Simulation summary

HfZrSi₂O₈ (#119), ε_[100] = +2.4%, uniaxial by GGA-PBE (remark: doubtful) -> electron band mass 2.32 m_e
barium zirconium titanium oxide (Ba₃ZrTi₂O₉) (#25), sheared by +3.38% between the [100] and [010] axes by GGA-PBE -> electron band mass 0.76 m_e